[r2SCAN meta-GGA] Ag4Zn2Ga5 (#12): E_form = 0.04 eV/atom
[r2SCAN+rVV10] RbTbTe2 (#166): E_form = -1.66 eV/atom
[r2SCAN meta-GGA] NaPbYF6 (#102): E_form = -3.43 eV/atom
[r2SCAN meta-GGA] La2Pd2Cu (#71): E_form = -0.62 eV/atom
[r2SCAN+U] Sr10MnRu4O20 (I4/mmm): E_form = -2.50 eV/atom
[r2SCAN meta-GGA] CeCuPH (#164): E_form = -0.97 eV/atom
[r2SCAN meta-GGA] NaBaP3O6N3H3 (C2/m): E_form = -1.80 eV/atom
[r2SCAN meta-GGA] BaAu5In2 (Immm): E_form = -0.44 eV/atom
[r2SCAN+rVV10] C16H24Cu3N2O22 (#2): E_form = -0.68 eV/atom
[r2SCAN meta-GGA] KCuPuS3 (Cmcm): E_form = -1.51 eV/atom
[r2SCAN meta-GGA] Zr3SiSe3 (I4132): E_form = -1.39 eV/atom
[r2SCAN meta-GGA] Tl3AgF6 (#12): E_form = -1.84 eV/atom
[r2SCAN+rVV10] NaTh2P3 (#71): E_form = -1.35 eV/atom
[r2SCAN meta-GGA] LiNbO3-type PbZnO3 (#161): E_form = -1.22 eV/atom
[r2SCAN meta-GGA] SrCu3Al2 (#63): E_form = -0.27 eV/atom
[r2SCAN+rVV10] Pr3RuCl3 (#62): E_form = -1.70 eV/atom